First-principles data

- HfO2 (Pca21), Y on Hf's site next to Y on Hf's site, charge -1, spin 1/2, about C1 symmetry, nucleus: O with 2 Hf at 2.12 to 2.15 Å, 1 O at 2.37 Å and 1 Y at 2.38 Å, with the most spin: DD-PBE0 on HSE06 geometries (remark: this charge is never the stable one; the electron may be partly the host's own) isotropic ¹⁷O hyperfine coupling a -45.2 MHz, axial ¹⁷O hyperfine coupling b (A∥ = a + 2b) -101 MHz, quadrupole coupling eQVzz/h of ¹⁷O -11.0 MHz, net spin on the atom (in its Voronoi cell) 0.649 electrons